First-principles data

LDA run on Sn4Pt4MnLi3 [No. 215] (remark: not the ground state; doubtful: it includes the strain energy of another functional's geometry) finished: alloy formation enthalpy from the F-43m parent compounds LiPtSn and MnPtSn = 0.212 meV/atom